First-principles data

We ran DFT-PBEsol on the P_Al defect in B3 AlSb (charge +1, 1 unpaired electron) (remark: its small supercell probably lowers the symmetry; from a small supercell, whose images affect the defect strongly) and found that its P–Sb distance to the 4 nearest Sb neighbors is 2.67 Å and its longitudinal force constant Φ_L(P–Sb) for the 4 Sb atoms nearest to P is 3.3 eV/Å².